| formula | space group | case | functional | result |
|---|---|---|---|---|
| TiSi$_2$ (titanium disilicide) | Cmcm | interstitial phosphorus diffusion, kick-out ground state P_Si, highest-energy saddle point along [001], nearest neighbours of P: 4 Si, 4 Ti, Si host atoms displaced from lattice positions | DFT (r2SCAN) | shortest P-Si interatomic distance 2.15 angstrom; shortest P-Ti interatomic distance 2.46 angstrom; off-centre distance of phosphorus from the closest ideal silicon site (vacated) 1.19 angstrom; jump length of P 1.91 angstrom |
| WSi$_2$ (tungsten silicide) | I4/mmm | interstitial phosphorus, most favorable site, P coordination: 4 Si + 3 W, host Si off-lattice | DFT (r2SCAN) | shortest P-Si interatomic distance 2.07 angstrom; shortest P-W interatomic distance 2.36 angstrom; off-centre distance of phosphorus from the closest ideal silicon site (vacated) 0.73 angstrom |